Computed values

α-cristobalite SiO2(101) with 4.9 single silanols per nm², reaction O-SiH2I* + H → O-SiH2* + HI (ligand's removal by a hydrogen atom; following O-H* + SiH2I2 → O-SiH2I* + HI; the grafted Si is bonded to one O of the surface), 1.63 nm² cell by r2SCAN+rVV10 (remark: not checked against measurements; no saddle was found) → E_act (adsorbed reactants → TS) 0.41 eV, overall barrier Eb (biggest climb from any state to a downstream state, up to and including desorption) 0.41 eV
Si(100)(2×1)-Cl, one Cl atop each dimer atom, etch step (*Ge)(*Si)(*SiCl)SiCl → the surface without it + SiCl2(g) (SiCl2 leaving, with its neighbour's Cl; Ge in place of one of the site's Si neighbours), periodic surface cell, 1.18 nm² in area by HSE06-D3(BJ)//r2SCAN+rVV10 (remark: r2SCAN+rVV10 missed its lab check on barriers; for the first to leave a perfect terrace) → reaction barrier 4.92 eV, barrier for the reverse step, starting from the adsorbed products 0.10 eV, largest cumulative energy rise from any state to a later one on the reaction and desorption pathway 5.62 eV
beta-Si3N4 (0001) with 6.0 OH and 6.0 NH groups per nm², reaction RuCpEt(CO)2 → Ru(C5H5)Et(CO)* + CO (RuCpEt(CO)2 = dicarbonyl(cyclopentadienyl)(ethyl)ruthenium), 1.50 nm² of surface per supercell by ωB97M-V//r2SCAN+rVV10 (remark: r2SCAN+rVV10 missed its lab check on barriers; the slab has a lower form) → surface reaction barrier starting from the adsorbed state 2.05 eV, apparent barrier (transition state vs. separated reactants) 1.29 eV
otherwise clean 2×1 surface of fully strained Si0.5Ge0.5(001) on Si, in-plane strain −2.0%, reaction PH* → P* + H* (decomposition of an adsorbed fragment; the group's H moves to a surface Ge atom that is bonded to its site) bridging neighbouring atoms of two dimers in one row (Si and Si), slab model with a 2.36 nm² lateral cell by rev-vdW-DF2//r2SCAN+rVV10 (remark: r2SCAN+rVV10 missed its lab check on barriers; one random arrangement of the alloy; the reference surface relaxed to a lower form) → energy barrier 1.18 eV, activation energy of the reverse reaction 0.68 eV
amorphous TiO2 with 4.1 OH per nm², reaction EtOH → OEt* + H* (by O-H scission; EtOH = ethanol), 1.46 nm² cell by rev-vdW-DF2//r2SCAN+rVV10 (remark: r2SCAN+rVV10 missed its lab check on barriers; one patch of a glass that a learned potential made; the saddle may be that of another motion) → surface reaction barrier starting from the adsorbed state 0.48 eV, apparent barrier (transition state vs. separated reactants) -0.59 eV
OH-terminated amorphous HfO2 (6.7 OH nm⁻²), reaction O-H* + PH2(tBu) → O-PH(tBu)* + H2 (PH2(tBu) = (tert-butyl)phosphine), 1.19 nm² of surface per supercell by ωB97M-V//r2SCAN+rVV10 (remark: r2SCAN+rVV10 missed its lab check on barriers; one patch of a glass that a learned potential made; other bonds change too) → surface reaction barrier starting from the adsorbed state 2.37 eV, apparent barrier (transition state vs. separated reactants) 1.30 eV